Within GGA-PBE, TiCoMoAl (F-43m) (on the lattice of TiWMoAl) is found to have an average nearest-neighbor distance of 2.734 Å and a Co-site bond length averaged over the 8 nearest neighbours of 2.734 Å.
Zr3Si (P42/n) (on the lattice of Ta3Si) was studied in r²SCAN, where its average nearest-neighbor distance equals 2.592 Å and its Zr-site bond distance averaged over the first neighbor shell equals 2.964 Å.
Within r²SCAN, CdZnSn2O6 (R3) (keeping the CdZnGe2O6 lattice) is found to have an average nearest-neighbor distance of 1.975 Å and a Sn-site bond length averaged over the 6 nearest neighbours of 2.013 Å.
CaSnHf2O6 (P4/mmm) (keeping the PbSnHf2O6 lattice) was studied in GGA-PBEsol, where its average nearest-neighbor distance equals 2.211 Å and its Ca-site bond length averaged over the 12 nearest neighbours equals 2.865 Å.